First-principles data

the homogeneous gas-phase protolytic reaction between GeCl2I2 and HI producing GeClI3 and HCl was studied in PW6B95-D3(BJ)//ωB97X-D3(BJ), where its reaction enthalpy ΔHr (298 K) equals -12.5 kJ/mol.
Within r2SCAN-D4//ωB97X-D3(BJ), the gas-phase protolysis Al(C2H5)3 + CH3SH → Al(C2H5)2(CH3S) + C2H6 is found to have a reaction enthalpy ΔHr (298 K) of -127.2 kJ/mol.
Within PW6B95-D3(BJ)//ωB97X-D3(BJ), the gas-phase protolysis MoH2(EtCp)2 + N2H4 → MoH(NH2NH)(EtCp)2 + H2 (remark: the same calculation in ωB97M-V missed its lab check on transition metals' reaction enthalpies) is found to have a reaction enthalpy ΔHr (298 K) of 37.7 kJ/mol.
the gas-phase oxidative addition Ru(CH3)Cp(CO) + CH3OH → RuH(CH3O)(CH3)Cp(CO) was studied in PBE0-D3(BJ)//ωB97X-D3(BJ) (remark: the same calculation in ωB97M-V missed its lab check on transition metals' reaction enthalpies; the path may end in a higher isomer of the product), where its reaction enthalpy ΔHr (298 K) equals 2.0 kJ/mol.
the gas-phase ligand exchange TiH2Cl2 + AlH3 → TiH3Cl + AlH2Cl was studied in PBE0-D3(BJ)//ωB97X-D3(BJ) (remark: not checked against measurements), where its reaction enthalpy ΔHr (298 K) equals 46.9 kJ/mol.
the gas-phase protolysis Si(CH3)3(N(CH3)2) + CH3CH2OH → Si(CH3)3(OCH2CH3) + HN(CH3)2 was studied in PW6B95-D3(BJ)//ωB97X-D3(BJ), where its reaction enthalpy ΔHr (298 K) equals -51.8 kJ/mol.
Within r2SCAN-D4//ωB97X-D3(BJ), the homogeneous gas-phase protolytic reaction between RuCl2(CO)3 and N2H4 producing Ru(NH2NH)Cl(CO)3 and HCl (remark: the same calculation in ωB97M-V missed its lab check on transition metals' reaction enthalpies) is found to have a reaction enthalpy ΔHr (298 K) of -49.5 kJ/mol.
the exchange reaction NbH3F2(g) + BH3(g) → NbH4F(g) + BH2F(g) was studied in ωB97M-V//ωB97X-D3(BJ) (remark: not checked against measurements), where its reaction enthalpy ΔHr (298 K) equals 79.3 kJ/mol, its molar Gibbs energy change on reaction at 100 °C and a pressure of 1 bar equals 70.1 kJ/mol, its molar Gibbs energy change on reaction at 200 °C and a pressure of 1 bar equals 67.6 kJ/mol, its molar Gibbs energy change on reaction at 300 °C and a pressure of 1 bar equals 65.2 kJ/mol and its molar Gibbs energy change on reaction at 400 °C and a pressure of 1 bar equals 62.8 kJ/mol.
Within PBE0-D3(BJ)//ωB97X-D3(BJ), the Rh(PF3)4 + H2O abstraction channel of the gas-phase RhH(PF3)4 + OH reaction (remark: the same calculation in ωB97M-V missed its lab check on transition metals' reaction enthalpies) is found to have a reaction enthalpy ΔHr (298 K) of -169.3 kJ/mol.
Within ωB97M-V//ωB97X-D3(BJ), the gas-phase protolysis Ta((CH3)3CN)(N(CH3)2)3 + HI → Ta((CH3)3CN)(N(CH3)2)2I + HN(CH3)2 (remark: this method missed its lab check on transition metals' reaction enthalpies) is found to have a reaction enthalpy ΔHr (298 K) of -85.7 kJ/mol, a molar Gibbs energy change on reaction at 100 °C and a pressure of 1 bar of -96.0 kJ/mol, a molar Gibbs energy change on reaction at 200 °C and a pressure of 1 bar of -98.6 kJ/mol, a molar Gibbs energy change on reaction at 300 °C and a pressure of 1 bar of -101.1 kJ/mol and a molar Gibbs energy change on reaction at 400 °C and a pressure of 1 bar of -103.3 kJ/mol.
the vapor-phase oxidative addition (OA) step Rh(CH2CHCH2)(CO)2 + N2H4 → Rh(CH2CHCH2)(NH2)2(CO)2 was studied in PW6B95-D3(BJ)//ωB97X-D3(BJ) (remark: the same calculation in ωB97M-V missed its lab check on transition metals' reaction enthalpies; a species has a lower, rearranged form), where its reaction enthalpy ΔHr (298 K) equals 46.8 kJ/mol.
Within PBE0-D3(BJ)//ωB97X-D3(BJ), the homogeneous gas-phase protolytic reaction between NbBr5 and H2O2 producing Nb(OOH)Br4 and HBr (remark: the same calculation in ωB97M-V missed its lab check on transition metals' reaction enthalpies) is found to have a reaction enthalpy ΔHr (298 K) of -17.4 kJ/mol.
the gas-phase protolysis Ru(dmpd)2 + CH3OH → Ru(CH3O)(dmpd) + Hdmpd (Hdmpd: 2,4-dimethyl-1,3-pentadiene, dmpd: 2,4-dimethylpentadienyl) was studied in PBE0-D3(BJ)//ωB97X-D3(BJ) (remark: the same calculation in ωB97M-V missed its lab check on transition metals' reaction enthalpies), where its reaction enthalpy ΔHr (298 K) equals 137.7 kJ/mol.
the gas-phase reaction Hf(CH3O)(MeCp)2(CH3) + cyclo[OSiH2OSiH2OSiH2] → Hf(OSiH2OSiH2OSiH2CH3)(CH3O)(MeCp)2 (second reactant: a molecular model of a siloxane ring of three Si; surface modeled: silica) was studied in PW6B95-D3(BJ)//ωB97X-D3(BJ) (remark: not checked against measurements), where its reaction enthalpy ΔHr (298 K) equals -112.1 kJ/mol.
the gas-phase abstraction Pt(MeCp)(CH3)3 + Br → Pt(cyclo[C(CH2)CHCHCHCH])(CH3)3 + HBr was studied in r2SCAN-D4//ωB97X-D3(BJ) (remark: the same calculation in ωB97M-V missed its lab check on transition metals' reaction enthalpies), where its reaction enthalpy ΔHr (298 K) equals -4.2 kJ/mol.
Within CCSD(T)//ωB97X-D3(BJ), the exchange reaction Si(CH3)4(g) + GeH4(g) → SiH(CH3)3(g) + GeH3CH3(g) (remark: not checked against measurements) is found to have a reaction enthalpy ΔHr (298 K) of 16.2 kJ/mol.
the gas-phase protolysis Pt(CH3)Cp(OH)2 + H2O → PtCp(OH)3 + CH4 was studied in r2SCAN-D4//ωB97X-D3(BJ) (remark: the same calculation in ωB97M-V missed its lab check on transition metals' reaction enthalpies), where its reaction enthalpy ΔHr (298 K) equals 13.3 kJ/mol.
Within ωB97M-V//ωB97X-D3(BJ), the gas-phase abstraction Cu(iPr-amd) + O → Cu(CH3CH(CH2)NC(CH3)NCH(CH3)CH3) + OH (iPr-amd: N,N'-diisopropylacetamidinate) (remark: this method missed its lab check on transition metals' reaction enthalpies) is found to have a reaction enthalpy ΔHr (298 K) of -31.9 kJ/mol, a molar Gibbs energy change on reaction at 100 °C and a pressure of 1 bar of -38.7 kJ/mol, a molar Gibbs energy change on reaction at 200 °C and a pressure of 1 bar of -40.8 kJ/mol, a molar Gibbs energy change on reaction at 300 °C and a pressure of 1 bar of -43.0 kJ/mol and a molar Gibbs energy change on reaction at 400 °C and a pressure of 1 bar of -45.3 kJ/mol.
Within CCSD(T)//ωB97X-D3(BJ), the exchange reaction ScBr3(g) + SiH(CH3)3(g) → ScHBr2(g) + SiBr(CH3)3(g) (remark: not checked against measurements) is found to have a reaction enthalpy ΔHr (298 K) of 117.3 kJ/mol.
Within ωB97M-V//ωB97X-D3(BJ), the gas-phase protolysis Ti(OH)2Cl2 + H2O → Ti(OH)3Cl + HCl (remark: this method missed its lab check on transition metals' reaction enthalpies) is found to have a reaction enthalpy ΔHr (298 K) of 17.0 kJ/mol, a molar Gibbs energy change on reaction at 100 °C and a pressure of 1 bar of 16.5 kJ/mol, a molar Gibbs energy change on reaction at 200 °C and a pressure of 1 bar of 16.1 kJ/mol, a molar Gibbs energy change on reaction at 300 °C and a pressure of 1 bar of 15.4 kJ/mol and a molar Gibbs energy change on reaction at 400 °C and a pressure of 1 bar of 14.6 kJ/mol.
Within CCSD(T)//ωB97X-D3(BJ), the protolysis Si(CH3)3(N(CH3)2) + CH3SH → Si(CH3)3(SCH3) + HN(CH3)2 (gas phase) is found to have a reaction enthalpy ΔHr (298 K) of -5.0 kJ/mol.
the gas-phase ligand exchange Nb((CH3)3CN)(N(CH3)2)3 + Zn(C2H5)2 → Nb((CH3)3CN)(N(CH3)2)2(C2H5) + Zn(N(CH3)2)(C2H5) was studied in PW6B95-D3(BJ)//ωB97X-D3(BJ) (remark: not checked against measurements), where its reaction enthalpy ΔHr (298 K) equals 64.6 kJ/mol.
Within CCSD(T)//ωB97X-D3(BJ), the gas-phase abstraction Al(CH3CH(CH3)O)(CH3)2 + NH2 → Al(CH3CH(CH2)O)(CH3)2 + NH3 is found to have a reaction enthalpy ΔHr (298 K) of -16.7 kJ/mol.
Within CCSD(T)//ωB97X-D3(BJ), the gas-phase abstraction TiCpCl3 + SiCl3 → TiCpCl2 + SiCl4 (remark: the same calculation in ωB97M-V missed its lab check on transition metals' reaction enthalpies) is found to have a reaction enthalpy ΔHr (298 K) of -104.2 kJ/mol.